Within MACE-MPA-0 (machine-learned potential), Ti3AuAl2 (P4/mmm, #123) is found to have an elastic constant C44 of 100.5 GPa, a Poisson's ratio (Hill average) of 0.297, a longitudinal speed of sound in a polycrystal of 5.723 km/s, a transverse speed of sound in a polycrystal of 3.076 km/s and an elastic Debye temperature of 401.8 K.
KHCl2 (R-3m, #166) was studied in PET-MAD-S 1.6 (machine-learned potential), where its elastic constant C44 equals 0.49 GPa, its Poisson's ratio (Hill average) equals 0.434, its longitudinal speed of sound in a polycrystal equals 3.237 km/s, its transverse speed of sound in a polycrystal equals 1.105 km/s and its elastic Debye temperature equals 119.6 K.
Within SevenNet-0 (machine-learned potential), CaLa2InS (P4/mmm, #123) is found to have an elastic constant C44 of 10.54 GPa, a Poisson's ratio (Hill average) of 0.348, a longitudinal speed of sound in a polycrystal of 4.093 km/s, a transverse speed of sound in a polycrystal of 1.976 km/s and an elastic Debye temperature of 208.0 K.
Within SevenNet-l3i5 (machine-learned potential), ZnNbF6 (P312, #149) is found to have an elastic constant C44 of 30.74 GPa, a Poisson's ratio (Hill average) of 0.303, a longitudinal speed of sound in a polycrystal of 3.869 km/s, a transverse speed of sound in a polycrystal of 2.058 km/s and an elastic Debye temperature of 283.5 K.
SnCo3Ge2 (P6/mmm, #191) was studied in MACE-MPA-0 (machine-learned potential), where its elastic constant C44 equals 71.78 GPa, its Poisson's ratio (Hill average) equals 0.275, its longitudinal speed of sound in a polycrystal equals 5.843 km/s, its transverse speed of sound in a polycrystal equals 3.255 km/s and its elastic Debye temperature equals 441.7 K.
Within PET-OMAD-S (machine-learned potential), CaPd2Ag4 (I4/mmm, #139) is found to have an elastic constant C44 of 27.92 GPa, a Poisson's ratio (Hill average) of 0.357, a longitudinal speed of sound in a polycrystal of 4.069 km/s, a transverse speed of sound in a polycrystal of 1.921 km/s and an elastic Debye temperature of 245.8 K.
Within PET-OMat-S (machine-learned potential), KNaCu2Se2 (P-3m1, #164) is found to have an elastic constant C44 of 12.77 GPa, a Poisson's ratio (Hill average) of 0.277, a longitudinal speed of sound in a polycrystal of 3.894 km/s, a transverse speed of sound in a polycrystal of 2.163 km/s and an elastic Debye temperature of 253.7 K.
NbCd2 (P6/mmm, #191) was studied in MACE-MPA-0 (machine-learned potential), where its elastic constant C44 equals 33.85 GPa, its Poisson's ratio (Hill average) equals 0.319, its longitudinal speed of sound in a polycrystal equals 4.176 km/s, its transverse speed of sound in a polycrystal equals 2.155 km/s and its elastic Debye temperature equals 269.2 K.